Formula & Symmetry & Method & K$_{0}$ [GPa] \\
\hline
orthorhombic Mg$_{3}$Ni$_{4}$P$_{4}$ & Immm & r2SCAN meta-GGA & 139 \\
hexagonal CaScAu$_{2}$Si$_{2}$ & P$\bar{6}$m2 & r2SCAN meta-GGA & 89 \\